Computed values

Task: estimate the PBE result for Pb2HfTiO6 in P4mm.
Answer: directional harmonic mean hole mass ⟨1/mh*⟩⁻¹ 0.564 m0

Task: estimate the MACE-MPA-0 (machine-learned potential) result for Ni5Si3 in Cmmm (remark: without LO-TO splitting).
Answer: highest optical phonon frequency at Γ 420 1/cm

Q: What does MACE-MPA-0 (machine-learned potential) give for YFeNi4Se8 in F-43m (under 4.5 GPa pressure)?
A: The mean atomic volume is 19.5 Å^3/atom.

Q: What does r2SCAN give for Mg2BVO6 in R3 (remark: doubtful: it includes the strain energy of another functional's geometry)?
A: The E_form is -2.75 eV atom⁻¹.

Q: What does LAK give for B2 MgPd (under uniaxial strain of +1% in the [001] direction)?
A: The calculated energy gap is 0.00 eV.

Q: What does PBE+U give for MgGd2TiO6 in P21/c?
A: The E_form is -3.65 eV atom⁻¹.

Task: estimate the LDA result for a 2D sheet of TiS2.
Answer: lowest zone-center optical phonon frequency (negative if imaginary) 155.7 1/cm

Q: What does PBE give for CrN in P63mc (in the MoN lattice) (remark: doubtful)?
A: The electronic DOS in a window of about ±0.4 eV centered on the Fermi energy is 0.743 states/eV per atom.